With LAK on r2SCAN geometries, we obtain for an O atom (bonded to 3 Ga; 3.14 Å from the defect) at an O vacancy holding one H (charge -1; as H on metal; the missing O was bonded to 3 Ga; nearest metals Ga at 1.7 Å, Ga at 1.9 Å, Ga at 2.3 Å, Ga at 3.4 Å and Ga at 3.6 Å) in glassy Ga2O3 (remark: such values missed their lab check; a learned potential made the glass; metals trap two of the electrons, and in HSE06 such forms are almost never as stable as charge +1) a nuclear quadrupole coupling constant C_Q of ¹⁷O of 5.38 MHz.

Calculations on an O atom (bonded to 2 Ga and 1 Zn; 2.49 Å from the defect) at an O vacancy holding two H (charge 0; as two H on metals; the missing O was bonded to 2 Ga and 1 Zn; nearest metals Ga at 1.9 Å, Zn at 2.1 Å, Ga at 2.5 Å, Ga at 3.1 Å and Zn at 3.4 Å) in glassy InGaZnO4 with r²SCAN (remark: such values missed their lab check; a learned potential made the glass) yield a nuclear quadrupole coupling constant C_Q of ¹⁷O of 5.24 MHz and a ηQ of 0.18.

With r²SCAN, we obtain for an O atom (bonded to 4 In; 2.63 Å from the defect) at interstitial H (charge -1; as a hydroxyl; nearest metals In at 2.4 Å, In at 2.6 Å, In at 2.6 Å, In at 2.9 Å and In at 3.0 Å) in a-InZnO (In:Zn = 5:1) (remark: such values missed their lab check; a learned potential made the glass; it may ionize in a larger cell; metals trap two of the electrons, and in HSE06 such forms are almost never as stable as charge +1; includes a lasting rearrangement of the glass) a nuclear quadrupole coupling constant C_Q of ¹⁷O of -2.58 MHz and a ηQ of 0.45.

With r²SCAN, we obtain for an O atom (bonded to 1 In, 2 Ga and 1 Zn at 1.94 to 2.22 Å) in amorphous oxide with a metal composition of In:Ga:Zn = 1:1:2 (defect-free quenched configuration #1) (remark: such values missed their lab check; a learned potential made the glass) a nuclear quadrupole coupling constant C_Q of ¹⁷O of -1.43 MHz and a ηQ of 0.82.